According to ωB97X-D3(BJ), gaseous MoCpCl(CO)2⁺ (doublet, cation of: dicarbonylchloro(cyclopentadienyl)molybdenum) has a stockholder (Hirshfeld) charge on Mo of 0.52 e, a net Hirshfeld charge on the C₅H₅ ligand of 0.35 e, a stockholder (Hirshfeld) charge on Cl of -0.11 e, a Hirshfeld partial charge on each coordinated CO of 0.12 e, a Hirshfeld spin density on Mo of 0.66 and a Hirshfeld spin on Cp of 0.06.

At the ωB97X-D3(BJ) level, gaseous MoF3 (name: molybdenum trifluoride) shows a stockholder (Hirshfeld) charge on Mo of 0.81 e, a Hirshfeld charge on each F atom of -0.27 e, a Hirshfeld spin density on Mo of 2.74 and a spin population (Hirshfeld) of each fluorine atom of 0.09.

At the ωB97X-D3(BJ) level, gaseous Mo(EtCp)(CO)2(NO)⁺ (doublet, cation of: dicarbonyl(ethylcyclopentadienyl)(nitrosyl)molybdenum) shows a stockholder (Hirshfeld) charge on Mo of 0.48 e, a Hirshfeld partial charge on the C5H4Et ligand of 0.29 e, a Hirshfeld partial charge on each coordinated CO of 0.13 e, a Hirshfeld charge on the nitrosyl ligand of -0.03 e, a Hirshfeld spin density on Mo of 0.84 and a Hirshfeld spin population on the ethylcyclopentadienyl ligand of 0.09.

At the ωB97X-D3(BJ) level, gaseous MoCl4Br⁻ (triplet, anion of: bromotetrachloromolybdenum) shows a stockholder (Hirshfeld) charge on Mo of 0.49 e, a minimum Hirshfeld charge on a single Cl atom of -0.38 e, a highest q_Hirshfeld among the Cl atoms of -0.24 e, a stockholder (Hirshfeld) charge on Br of -0.39 e, a Hirshfeld spin density on Mo of 1.64 and a minimum Hirshfeld atomic spin population ρ_s(Cl) of 0.05.